First-principles data

compound  system  functional  remark  estimated partial volume per C atom [Å³]  change in the cell's magnetic moment on adding C [μ_B]  maximum atomic displacement in the host (occurring for Ti) [angstrom]
excess carbon atom in a-Al60Ti40  in one cell, at the highest saddle of the easiest endless path, with nearby atoms Ti 1.97, Ti 1.97, Ti 2.00, Al 2.07 Å away  r2SCAN  a learned potential made the glass  7.8  -2.25  0.35